DFT results

beta-BMo, at a pressure of 2.5 GPa by revPBE → density of states within about 0.2 eV of the Fermi energy 0.445 states/eV per atom, ⟨v_F⟩ 5.783 10⁵ m/s
titanium platinum palladium silicide TiPtPd2Si4 in Pm, monoclinic, at the lattice parameters of TiPtNi2Si4 by r2SCAN → density of states within about 0.2 eV of the Fermi energy 0.359 states/eV per atom
potassium gold aluminum iodide K2AuAlI6 in P4/mmm, tetragonal by WC → density of states within about 0.2 eV of the Fermi energy 0.096 states/eV per atom
Ge2PbSi in P3m1, trigonal, (0001)-plane biaxial strain: +1% by PBEsol → density of states within about 0.2 eV of the Fermi energy 0.204 states/eV per atom, average in-plane stress (tensile positive) 1.163 GPa
CoRu in P21/m, on the lattice of CoFe by optB88-vdW (remark: doubtful: a control may not isolate what it is meant to, or may not be quite as described) → density of states within about 0.2 eV of the Fermi energy 1.067 states/eV per atom
rock-salt LaS in Fm-3m by optB88-vdW → density of states within about 0.2 eV of the Fermi energy 0.490 states/eV per atom, ⟨v_F⟩ 8.350 10⁵ m/s, G_VRH 36.64 GPa, Hill Young's modulus E_H 96.13 GPa, elastic modulus C11 206.1 GPa, elastic modulus C12 24.68 GPa
C15 HfV2 in Fd-3m, cubic, (001)-plane biaxial strain: +1% by PBEsol → density of states within about 0.2 eV of the Fermi energy 2.105 states/eV per atom, strain energy E_s 0.198 meV atom⁻¹, average in-plane stress (tensile positive) 0.329 GPa
Ge2SiSn in P-4m2, tetragonal, (100)-plane biaxial strain: +1.5% by RPBE → density of states within about 0.2 eV of the Fermi energy 0.030 states/eV per atom
Ag2Ga2SSe3 in P3m1 by PBE+D3(BJ) → density of states within about 0.2 eV of the Fermi energy 0.406 states/eV per atom
strontium silicide SrSi2 in P-3m1, trigonal, at the lattice parameters of CaSi2 by PBE → density of states within about 0.2 eV of the Fermi energy 0.230 states/eV per atom, ⟨v_F⟩ 6.231 10⁵ m/s, isotropically averaged Drude plasma energy 3.584 eV, ab-plane unscreened plasma frequency 3.833 eV, unscreened plasma frequency along c 3.025 eV, direction-averaged ρλ 27.93 10⁻¹⁶ Ω m²
hafnium titanium silicide HfTiSi4 in Amm2, orthorhombic, under uniaxial strain of +2.4% in the [100] direction by PBE → density of states within about 0.2 eV of the Fermi energy 0.241 states/eV per atom
Ge3SiSn2 in Imm2, orthorhombic, (001)-plane biaxial strain: +1% by rSCAN → density of states within about 0.2 eV of the Fermi energy 0.028 states/eV per atom